Computed values

DFT-HSE06 gives monoclinic ordered Sc₀.₂₅Al₀.₂₅In₀.₅N (space group P2/m, no. 10) (under biaxial strain of +2% in the (001) plane, other dimensions fixed) (remark: doubtful: it includes the strain energy of another functional's geometry) an energy relative to the unstrained cell of 31.96 meV/atom. DFT-PBEsol gives SrAgNiAs2 (space group I-4m2) (+2% biaxial strain in the (001) plane, other dimensions held) a density of states within about 0.2 eV of the Fermi level of 0.388 states/eV per atom, an energy relative to the unstrained cell of 8.096 meV/atom and a mean in-plane stress, positive in tension of 3.215 GPa.